DFT results

## monoclinic HfO₂, substitutional silicon on the hafnium site neighboring substitutional silicon on the hafnium site, in the q = -2 charge state
r2SCAN meta-GGA results
net atomic charge from Bader analysis for one O atom 1.5 Å from the center of the defect: -1.51 e
net atomic charge from Bader analysis for one O atom 1.9 Å from the center of the defect: -1.48 e
net atomic charge from Bader analysis for one O atom 2.0 Å from the center of the defect: -1.45 e
net atomic charge from Bader analysis for one O atom 2.3 Å from the center of the defect: -1.45 e
net atomic charge from Bader analysis for one Hf atom 2.7 Å from the center of the defect: 2.63 e
net atomic charge from Bader analysis for one O atom 3.0 Å from the center of the defect: -1.50 e